First-principles data

B20 PdAl, Na replacing Pd (NaPd), 1 out of 16 by DFT (r2SCAN) -> cell length a 4.892 Å, average nearest-neighbor distance at the 13-coordinate dopant site 2.859 Å, change in cell volume per atom 1.703 %
TaNbMoP3 (#156), N replacing P (NP) (next to 3 Nb and 3 Ta), 1 out of 12 by DFT (PBEsol) -> DOS within ~0.4 eV of EF 0.358 states/eV per atom
BeZnS2(11-20) surface (#8), 3.6 Å thick layer by MS1 -> electron affinity (EA) 2.43 eV
γ-Li3PS4, N replacing S (NS) (site 2 of 3), 1 out of 16 by DFT (r2SCAN) -> calculated maximum gap around the Fermi energy 2.510 eV, calculated highest occupied to lowest unoccupied eigenvalue gap 0.565 eV